low-density a-InGaZnO4 (ρ = 5.53 g/cm³), O atom (neighbours Ga at 1.85 Å (which has 4 O), Ga at 1.88 Å (4 O), In at 2.11 Å (5 O); 2.6 Å from the defect) at an O vacancy holding one H (charge -1; as H on metal; the missing O was bonded to 2 In and 1 Ga; nearest metals Ga at 2.0 Å, In at 2.6 Å, In at 2.9 Å, Ga at 2.9 Å and Zn at 3.3 Å) | LAK on r2SCAN geometries (remark: such values missed their lab check; a learned potential made the glass; metals trap two of the electrons, and in HSE06 such forms are almost never as stable as charge +1) | ¹⁷O quadrupolar coupling constant C_Q 4.77 MHz | ηQ 0.17